First-principles data

r2SCAN+rVV10 with HSE06 band edges predicts that the Ta₂C(011̄1)/AlSb(110) interface (remark: this method failed a lab check: a barrier's change between two metals on one substrate) has an electron injection barrier of 0.875 eV and a hole injection barrier of 0.679 eV.
r2SCAN+rVV10 gives the MoSi₂(001)/CaO(100) interface (remark: this method failed a lab check: work of separation) a work of separation per unit area of 0.889 J/m².
r2SCAN+rVV10 with HSE06 band edges gives P63mc GaN(11-20) on Pca21 ZrO2(210) a VBM of GaN relative to ZrO₂ of 1.72 eV and a CBM of GaN relative to ZrO₂ of -0.584 eV. Measurements on the interface of GaN with ZrO2 find a valence band offset of 1 eV (GaN's edge is the higher, film, ZrO2 by atomic layer deposition, XPS) and a conduction band offset of 1.2 eV (ZrO2's edge is the higher, film, ZrO2 by atomic layer deposition, XPS).
DFT-r2SCAN predicts that Re₂SiTa in Fm3̄m has a volumetric mass density of 16.40 g/cc, a formation energy ΔE_cp relative to the most competing phases of 161 meV per atom, a cohesive energy (E_coh) of 7.19 eV per atom and a total DOS at the Fermi energy of 0.38 per eV per atom.